Computed values

| Crystal | Symmetry | Case | Functional | Remark | Result |
|---|---|---|---|---|---|
| orthorhombic ordered TiPtGe$_{0.4}$Si$_{0.6}$ | Imm2, No. 44 | vanadium on the Ti site (site 1 of 3), sublattice concentration 1/10 | optPBE-vdW | - | net spin magnetic moment per cell 0.991 μB; largest on-site spin moment 0.960 μB |
| CaGeO$_3$ wollastonite | - | Na on the Ca site (site 3 of 3), sublattice concentration 1/6 | r²SCAN | - | net spin magnetic moment per cell 1 μB; largest on-site spin moment 0.506 μB |
| rhombohedral In3 N2 P1 | R3, No. 146 | Pb on the In site (site 3 of 4), sublattice concentration 1/12 | PBEsol | doubtful: the moment doesn't fit the electron count, so bands are partly filled on this k-mesh | net spin magnetic moment per cell 0.876 μB; largest on-site spin moment 0.122 μB |
| V4O9Br | P1 | far pair | r²SCAN | - | net spin magnetic moment per cell 2 μB; largest on-site spin moment 0.429 μB |
| trigonal ordered Hf$_{0.5}$Zr$_{0.25}$Ti$_{0.25}$S$_2$ | P3m1, No. 156 | neutral missing S atom (site 8 of 8), cell size N$_{atoms}$ = 36 | r²SCAN+D3(BJ)-ATM | doubtful: the moment doesn't fit the electron count, so bands are partly filled on this k-mesh | net spin magnetic moment per cell 1.609 μB; largest on-site spin moment 0.190 μB |
| monoclinic Cr1 Cs1 P2 S7 | C2, No. 5 | As on the S site (site 1 of 4), sublattice concentration 1/28 | PBEsol+U | doubtful: the run may have ended in a false, metastable or unconverged electronic or spin state | net spin magnetic moment per cell 13 μB |
| MgPbF6 | R-3 | In substituting for Pb, 1 in 4 | r²SCAN | - | net spin magnetic moment per cell 1 μB; largest on-site spin moment 0.139 μB |
| In2PBi | I-42d | Sn substituting for Bi, 1 in 8 | sX-LDA | doubtful | net spin magnetic moment per cell 1 μB |
| α-PbO | P4/nmm, No. 129 | Cr on the Pb site, sublattice concentration 1/16 | rVV10 | doubtful: the cell isn't fully relaxed | net spin magnetic moment per cell 4 μB; largest on-site spin moment 2.911 μB |
| CrNiF6 | R-3 | O substituting for F, 1 in 24 | SCAN+rVV10 | - | net spin magnetic moment per cell 1 μB; largest on-site spin moment 1.983 μB |
| cubic perovskite RbNiF$_3$ | - | neutral missing Ni atom, cell size N$_{atoms}$ = 30 | r²SCAN | doubtful: the moment doesn't fit the electron count, so bands are partly filled on this k-mesh | net spin magnetic moment per cell 1.576 μB; largest on-site spin moment 1.880 μB |
| tetragonal Cd$_4$MnS$_5$ (cadmium manganese sulfide) | I$\bar{4}$, No. 82 | P on the S site (next to 3 Cd and 1 Mn), sublattice concentration 1/15 | r²SCAN | - | net spin magnetic moment per cell 14 μB; largest on-site spin moment 4.345 μB |